Calculated properties

Q: What does SevenNet-l3i5 (machine-learned potential) give for Y2Si2S7 [C2/m]?
A: The Hill-averaged shear modulus G_H is 22.21 GPa, the Young's modulus E in the Hill approximation is 58.51 GPa, the ν_VRH is 0.317, the longitudinal sound velocity v_l (polycrystalline) is 5.469 km/s, the transverse wave speed c_T in a polycrystalline solid is 2.830 km/s and the Debye temperature Θ_D from the average sound velocity is 322.8 K.

Q: What does SevenNet-l3i5 (machine-learned potential) give for Mg3Ir2RuIn3 [P-62m]?
A: The Hill-averaged shear modulus G_H is 33.74 GPa, the Young's modulus E in the Hill approximation is 92.01 GPa, the elastic stiffness coefficient c11 is 182.6 GPa, the elastic stiffness coefficient c12 is 103.3 GPa, the elastic stiffness coefficient c13 is 84.26 GPa and the elastic stiffness coefficient c33 is 129.1 GPa.

Task: estimate the PBEsol result for ordered Rb0.5K2.5P [P3m1].
Answer: Hill-averaged shear modulus G_H 6.66 GPa, Young's modulus E in the Hill approximation 17.40 GPa, elastic stiffness coefficient c11 25.27 GPa, elastic stiffness coefficient c12 14.33 GPa and elastic stiffness coefficient c13 5.71 GPa

Q: What does PBEsol give for Sr2LuAgF8 [I4/mmm]?
A: The Hill-averaged shear modulus G_H is 29.24 GPa, the Young's modulus E in the Hill approximation is 78.16 GPa, the elastic stiffness coefficient c11 is 119.3 GPa, the elastic stiffness coefficient c12 is 61.68 GPa and the elastic stiffness coefficient c13 is 52.94 GPa.

Q: What does PET-OMat-S (machine-learned potential) give for PdZnIn4 [P4/mmm]?
A: The Hill-averaged shear modulus G_H is 19.17 GPa, the Young's modulus E in the Hill approximation is 50.55 GPa, the elastic stiffness coefficient c11 is 73.41 GPa, the elastic stiffness coefficient c12 is 35.74 GPa, the elastic stiffness coefficient c13 is 33.81 GPa and the elastic stiffness coefficient c33 is 64.56 GPa.

Task: estimate the Stillinger-Weber (force field) result for ordered Hg0.25Cd0.75S0.5Te0.5 [P3m1].
Answer: Hill-averaged shear modulus G_H 23.59 GPa, Young's modulus E in the Hill approximation 60.87 GPa, elastic stiffness coefficient c11 76.18 GPa, elastic stiffness coefficient c12 31.46 GPa, elastic stiffness coefficient c13 32.32 GPa and elastic stiffness coefficient c33 92.91 GPa

Q: What does PBEsol give for Cd4Hg2S3TeSe2 [Cm]?
A: The Hill-averaged shear modulus G_H is 14.93 GPa, the Young's modulus E in the Hill approximation is 40.92 GPa, the maximum zone-centre vibrational frequency of the computational cell is 279.6 cm-1, the mixing enthalpy with respect to Cm Cd4Hg2S3Te3 and Cm Cd4Hg2S3Se3 is 8.056 meV per atom, the ν_VRH is 0.370 and the longitudinal sound velocity v_l (polycrystalline) is 3.419 km/s.

Task: estimate the SevenNet-l3i5 (machine-learned potential) result for Fe7Pd [R-3m].
Answer: Hill-averaged shear modulus G_H 54.76 GPa, Young's modulus E in the Hill approximation 152.3 GPa, elastic stiffness coefficient c11 349.0 GPa, elastic stiffness coefficient c12 208.2 GPa, elastic stiffness coefficient c13 164.8 GPa and elastic stiffness coefficient c33 318.8 GPa

Q: What does PET-OMAD-S (machine-learned potential) give for InMg5 [P4/mmm]?
A: The Hill-averaged shear modulus G_H is 17.36 GPa, the Young's modulus E in the Hill approximation is 45.50 GPa, the elastic stiffness coefficient c11 is 67.06 GPa, the elastic stiffness coefficient c12 is 24.10 GPa, the elastic stiffness coefficient c13 is 29.06 GPa and the elastic stiffness coefficient c33 is 62.04 GPa.

Q: What does PBEsol give for ordered Mg2In0.5Ga0.5AsN4 [Pm]?
A: The Hill-averaged shear modulus G_H is 71.82 GPa, the Young's modulus E in the Hill approximation is 184.5 GPa, the ν_VRH is 0.284, the longitudinal sound velocity v_l (polycrystalline) is 7.211 km/s and the transverse wave speed c_T in a polycrystalline solid is 3.957 km/s.

Task: estimate the PET-MAD-S 1.6 (machine-learned potential) result for In4SnS3 [I4/mmm].
Answer: Hill-averaged shear modulus G_H 17.10 GPa, Young's modulus E in the Hill approximation 46.65 GPa, elastic stiffness coefficient c11 100.6 GPa, elastic stiffness coefficient c12 29.67 GPa, elastic stiffness coefficient c13 33.78 GPa and elastic stiffness coefficient c33 121.8 GPa

Q: What does SevenNet-l3i5 (machine-learned potential) give for Al2BiSbO8 [Immm]?
A: The Hill-averaged shear modulus G_H is 94.26 GPa, the Young's modulus E in the Hill approximation is 240.3 GPa, the maximum zone-centre vibrational frequency of the computational cell is 716.2 cm-1, the mixing enthalpy with respect to Cmmm AlBiO4 and Cmmm AlSbO4 is 8.381 meV per atom, the ν_VRH is 0.275 and the longitudinal sound velocity v_l (polycrystalline) is 6.883 km/s.

Q: What does PET-OMAD-S (machine-learned potential) give for α-cristobalite-like CO2?
A: The Hill-averaged shear modulus G_H is 140.8 GPa, the Young's modulus E in the Hill approximation is 312.4 GPa, the elastic stiffness coefficient c11 is 354.5 GPa, the elastic stiffness coefficient c12 is 25.25 GPa, the elastic stiffness coefficient c13 is 61.46 GPa and the elastic stiffness coefficient c33 is 214.2 GPa.
As measured, CO2 (solid, Pa-3) has a Young's modulus of 13.12 GPa (80 K).

Q: What does PET-OMat-S (machine-learned potential) give for ordered ZnGe0.5Si0.5Sb2 [I-42m]?
A: The Hill-averaged shear modulus G_H is 22.53 GPa, the Young's modulus E in the Hill approximation is 58.28 GPa, the elastic stiffness coefficient c11 is 68.76 GPa, the elastic stiffness coefficient c12 is 36.68 GPa, the elastic stiffness coefficient c13 is 37.95 GPa and the elastic stiffness coefficient c33 is 60.68 GPa.

Task: estimate the PET-OMat-S (machine-learned potential) result for Zr2TiCu [P4/mmm].
Answer: Hill-averaged shear modulus G_H 44.14 GPa, Young's modulus E in the Hill approximation 115.7 GPa, elastic stiffness coefficient c11 161.0 GPa, elastic stiffness coefficient c12 61.33 GPa, elastic stiffness coefficient c13 84.31 GPa and elastic stiffness coefficient c33 134.7 GPa

Task: estimate the PET-OMat-S (machine-learned potential) result for ZrPd [P4/nmm].
Answer: Hill-averaged shear modulus G_H 40.54 GPa, Young's modulus E in the Hill approximation 108.4 GPa, elastic stiffness coefficient c11 141.6 GPa, elastic stiffness coefficient c12 92.72 GPa, elastic stiffness coefficient c13 89.50 GPa and elastic stiffness coefficient c33 177.1 GPa

Task: estimate the PET-OMAD-S (machine-learned potential) result for A15 Zr3Sn.
Answer: Hill-averaged shear modulus G_H 32.56 GPa, Young's modulus E in the Hill approximation 87.67 GPa, elastic stiffness coefficient c11 178.7 GPa, elastic stiffness coefficient c12 53.42 GPa, elastic stiffness coefficient c44 20.34 GPa and ν_VRH 0.346

Task: estimate the PBEsol result for tetragonal ZrO2 (under an applied pressure of 10 GPa).
Answer: Hill-averaged shear modulus G_H 102.5 GPa, Young's modulus E in the Hill approximation 269.4 GPa, elastic stiffness coefficient c11 432.4 GPa, elastic stiffness coefficient c12 264.6 GPa and elastic stiffness coefficient c13 101.0 GPa
In experiments on ZrO2 (monoclinic, P21/c) at ambient pressure, the shear modulus is 96.5 GPa. In experiments on ZrO2 (tetragonal, P42/nmc) at ambient pressure, the Young's modulus is 200 GPa (ceramic).

Task: estimate the PET-OMat-S (machine-learned potential) result for IrSiGe [Pmn21].
Answer: Hill-averaged shear modulus G_H 64.83 GPa, Young's modulus E in the Hill approximation 169.7 GPa, ν_VRH 0.309, longitudinal sound velocity v_l (polycrystalline) 4.898 km/s, transverse wave speed c_T in a polycrystalline solid 2.577 km/s and Debye temperature Θ_D from the average sound velocity 336.2 K

Q: What does PET-MAD-S 1.6 (machine-learned potential) give for ordered BeZn2STe0.5Se1.5 [C2]?
A: The Hill-averaged shear modulus G_H is 37.74 GPa, the Young's modulus E in the Hill approximation is 95.40 GPa, the maximum zone-centre vibrational frequency of the computational cell is 527.3 cm-1, the mixing enthalpy with respect to Imm2 BeZn2SSe2 and Imm2 BeZn2STe2 is 6.877 meV per atom, the ν_VRH is 0.264 and the longitudinal sound velocity v_l (polycrystalline) is 4.970 km/s.

Q: What does MACE-MPA-0 (machine-learned potential) give for Pt2PdGa [Fmmm]?
A: The Hill-averaged shear modulus G_H is 47.45 GPa, the Young's modulus E in the Hill approximation is 131.0 GPa, the ν_VRH is 0.381, the longitudinal sound velocity v_l (polycrystalline) is 4.005 km/s, the transverse wave speed c_T in a polycrystalline solid is 1.758 km/s and the Debye temperature Θ_D from the average sound velocity is 238.0 K.

Q: What does PBEsol give for CsHgInCl6 [P312]?
A: The Hill-averaged shear modulus G_H is 4.97 GPa, the Young's modulus E in the Hill approximation is 13.50 GPa, the elastic stiffness coefficient c11 is 28.62 GPa, the elastic stiffness coefficient c12 is 17.23 GPa and the elastic stiffness coefficient c13 is 10.93 GPa.

Q: What does PET-OMat-S (machine-learned potential) give for ZrAgSn [F-43m]?
A: The Hill-averaged shear modulus G_H is 31.68 GPa, the Young's modulus E in the Hill approximation is 85.24 GPa, the elastic stiffness coefficient c11 is 119.7 GPa, the elastic stiffness coefficient c12 is 77.93 GPa, the elastic stiffness coefficient c44 is 41.92 GPa and the ν_VRH is 0.345.

Task: estimate the SevenNet-0 (machine-learned potential) result for MgY2ScAs [P4/mmm].
Answer: Hill-averaged shear modulus G_H 16.57 GPa, Young's modulus E in the Hill approximation 44.66 GPa, elastic stiffness coefficient c11 111.8 GPa, elastic stiffness coefficient c12 15.88 GPa, elastic stiffness coefficient c13 14.25 GPa and elastic stiffness coefficient c33 128.9 GPa

Q: What does PET-OMAD-S (machine-learned potential) give for Y6ZnGeN8 [P-42m]?
A: The Hill-averaged shear modulus G_H is 23.12 GPa, the Young's modulus E in the Hill approximation is 65.09 GPa, the elastic stiffness coefficient c11 is 145.4 GPa, the elastic stiffness coefficient c12 is 104.2 GPa, the elastic stiffness coefficient c13 is 104.4 GPa and the elastic stiffness coefficient c33 is 138.8 GPa.

Q: What does PET-MAD-S 1.6 (machine-learned potential) give for Au4In3GaO8 [P-3m1]?
A: The Hill-averaged shear modulus G_H is 34.04 GPa, the Young's modulus E in the Hill approximation is 94.70 GPa, the elastic stiffness coefficient c11 is 182.1 GPa, the elastic stiffness coefficient c12 is 95.24 GPa, the elastic stiffness coefficient c13 is 116.0 GPa and the elastic stiffness coefficient c33 is 357.6 GPa.

Q: What does PET-OMat-S (machine-learned potential) give for SrCdIn [C2/m]?
A: The Hill-averaged shear modulus G_H is 17.92 GPa, the Young's modulus E in the Hill approximation is 45.54 GPa, the ν_VRH is 0.271, the longitudinal sound velocity v_l (polycrystalline) is 3.142 km/s, the transverse wave speed c_T in a polycrystalline solid is 1.762 km/s and the Debye temperature Θ_D from the average sound velocity is 187.5 K.

Task: estimate the SevenNet-l3i5 (machine-learned potential) result for Ag2LaAs2 [P-3m1].
Answer: Hill-averaged shear modulus G_H 18.50 GPa, Young's modulus E in the Hill approximation 50.70 GPa, elastic stiffness coefficient c11 103.6 GPa, elastic stiffness coefficient c12 48.78 GPa, elastic stiffness coefficient c13 47.28 GPa and elastic stiffness coefficient c33 94.40 GPa

Task: estimate the MACE-MPA-0 (machine-learned potential) result for TiPtCuAl [F-43m].
Answer: Hill-averaged shear modulus G_H 36.87 GPa, Young's modulus E in the Hill approximation 102.9 GPa, elastic stiffness coefficient c11 171.7 GPa, elastic stiffness coefficient c12 160.1 GPa, elastic stiffness coefficient c44 96.87 GPa and ν_VRH 0.395

Q: What does PET-OMAD-S (machine-learned potential) give for La3SnO [Pm-3m]?
A: The Hill-averaged shear modulus G_H is 24.93 GPa, the Young's modulus E in the Hill approximation is 66.66 GPa, the elastic stiffness coefficient c11 is 118.8 GPa, the elastic stiffness coefficient c12 is 42.63 GPa, the elastic stiffness coefficient c44 is 18.65 GPa and the ν_VRH is 0.337.

Task: estimate the PET-OMat-S (machine-learned potential) result for VW2MoSi8 [Pmmm].
Answer: Hill-averaged shear modulus G_H 155.5 GPa, Young's modulus E in the Hill approximation 370.9 GPa, ν_VRH 0.192, longitudinal sound velocity v_l (polycrystalline) 7.326 km/s, transverse wave speed c_T in a polycrystalline solid 4.522 km/s and Debye temperature Θ_D from the average sound velocity 624.5 K

Q: What does PET-OMAD-S (machine-learned potential) give for WC-type NbN (under an applied pressure of 7.5 GPa)?
A: The Hill-averaged shear modulus G_H is 200.3 GPa, the Young's modulus E in the Hill approximation is 499.8 GPa, the elastic stiffness coefficient c11 is 560.1 GPa, the elastic stiffness coefficient c12 is 203.7 GPa, the elastic stiffness coefficient c13 is 181.3 GPa and the elastic stiffness coefficient c33 is 732.2 GPa.
In experiments on NbN (phase not stated) at ambient pressure, the shear modulus is 156 GPa (isotropic average). In experiments on NbN (ε, hexagonal, P63/mmc) at ambient pressure, the Young's modulus is 480 GPa.